{"compound": "Mn", "space_group": "Fm3̄m", "measured": "Mn (I-43m): bulk modulus 124 GPa (compressibility)", "method": "DFT-LDA", "bulk modulus [GPa]": 347}
{"compound": "C₂SiW", "space_group": "P3m1", "method": "SevenNet-0 (machine-learned potential)", "bulk modulus [GPa]": 225}
{"compound": "diamond-cubic Ge", "space_group": "Fd-3m", "measured": "bulk modulus 75 GPa (4-coordinated)", "method": "r²SCAN", "bulk modulus [GPa]": 71}
{"compound": "Co₂Si₂Th", "space_group": "I4/mmm", "method": "MACE-MPA-0 (machine-learned potential)", "bulk modulus [GPa]": 150}
{"compound": "GeO₈Si₂Sn", "space_group": "P1", "method": "rigid-ion Morse (force field)", "bulk modulus [GPa]": 3}
{"compound": "BaCaO₆Sn₂", "space_group": "Fm3̄m", "method": "SevenNet-0 (machine-learned potential)", "bulk modulus [GPa]": 140}
{"compound": "AgAsFe", "space_group": "P4/nmm", "method": "MACE-MPA-0 (machine-learned potential)", "bulk modulus [GPa]": 110}
{"compound": "CGe₄Sn", "space_group": "Cm", "method": "PET-OMat-S (machine-learned potential)", "bulk modulus [GPa]": 63}